Simulation summary

| Crystal | Case | Theory | Remark | Result |
|---|---|---|---|---|
| Pca2_1 HfO2 (100) slab in vacuum (6 cation layers) | polar axis: c, adsorbed HF: 2 per face, cell area: 25 Å² | r2SCAN+rVV10 | not checked against measurements | mean bond length in cation layer 1 (counted from the surface, mean of both faces) 2.106 Å; mean bond length in cation layer 2 (counted from the surface, mean of both faces) 2.132 Å; mean bond length in cation layer 3 (counted from the surface, mean of both faces) 2.131 Å |
| a free-standing (110) film of 8 cation layers cut from monoclinic (P21/c) ZrO2 | bare | r2SCAN+rVV10 | not checked against measurements | mean bond length in cation layer 1 (counted from the surface, mean of both faces) 2.079 Å; mean bond length in cation layer 2 (counted from the surface, mean of both faces) 2.137 Å; mean bond length in cation layer 3 (counted from the surface, mean of both faces) 2.134 Å; mean bond length in cation layer 4 (counted from the surface, mean of both faces) 2.139 Å |